Ca$_{3}$PbSe$_{4}$ (No. 221); HSE06; theoretical bandgap energy 1.48 eV
PdPt$_{2}$Cl$_{6}$ (No. 2); HSE06; theoretical bandgap energy 1.77 eV
PbBiS2F (P4/nmm); vdW-DF3-opt2; theoretical bandgap energy 1.05 eV
RbScF$_{4}$ (No. 11); r2SCAN+rVV10; theoretical bandgap energy 6.74 eV
(C$_{5}$H$_{10}$PN)(CH$_{2}$PN) (No. 1); r2SCAN+D4; theoretical bandgap energy 4.49 eV
NaWF$_{7}$ (No. 146); DD-r2SCANH with spin-orbit coupling; theoretical bandgap energy 10.03 eV
Rb₂AgRhI₆ (Fm3̄m, cubic); HSE06; theoretical bandgap energy 0.59 eV
KAgSe (P-6m2); HSE06; theoretical bandgap energy 0.92 eV